Computed values

When H segregated at the Σ5 (310)[001] symmetric tilt grain boundary in bcc W (0.79 nm² per solute atom) is calculated with RPBE (remark: the same calculation in r2SCAN missed its lab check), the solute binding energy at the most stable site relative to an interstitial site in bulk W, negative if bound is -1.00 eV.